Simulation summary

Formula  Space group  System  Theory  Remark  Result
Ni1 Pd2 Sn1  Fm$\bar{3}$m, No. 225  cell parameters taken from Pd$_2$AgSn  r2SCAN+SOC  -  density of states within about 0.2 eV of the Fermi energy 0.783 states/eV per atom; largest atomic spin magnetic moment 0.533 μ_B; maximum absolute site-resolved orbital moment m$_{orb}$ 0.083 μ_B
Ag1 In3 Ir2  P4/mmm, No. 123  cell parameters taken from Cd$_3$Ir$_2$Ag  DFT-LDA  -  density of states within about 0.2 eV of the Fermi energy 0.506 states/eV per atom
Cu1 La1 Si1  P$\bar{6}$m2, No. 187  cell parameters taken from LaZnSi  HSE06 hybrid DFT  doubtful: the cells may be in different spin or electronic states, so their differences needn't come from the stated change  density of states within about 0.2 eV of the Fermi energy 0.493 states/eV per atom
Te4 Ti1 Zr1  P2/m, No. 10  [001] axis strained uniaxially by -3%  rVV10  doubtful  density of states within about 0.2 eV of the Fermi energy 0.388 states/eV per atom